Computed values

With r2SCAN+rVV10, we obtain for ZnMgSe₂ [Pmc2₁] an effective mass of electrons of 0.18 m_e.
Calculations on Rh₂PtNa₂O₆ [C2/m] with r2SCAN yield an effective mass of electrons of 1.40 m_e.
With r2SCAN+rVV10, we obtain for Rb₂FrH₃ [P3̄m1] an effective mass of electrons of 0.48 m_e.
With r2SCAN+rVV10, we obtain for ZrPbBr₆ [C2/m] an effective mass of electrons of 2.00 m_e.
With r2SCAN+rVV10, we obtain for C₁₄H₁₈Cl₂N₂Pd [P1̄] an effective mass of electrons of 12.00 m_e.
With r2SCAN+U, we obtain for CrMn₃Li₃O₈ [C2/m] an effective mass of electrons of 2.30 m_e.
Calculations on UMgSr₂S₅ [Cmc2₁] with r2SCAN yield an effective mass of electrons of 8.30 m_e.
Calculations on PuLiCsS₃ [P2₁/m] with r2SCAN+rVV10 yield an effective mass of electrons of 15.00 m_e.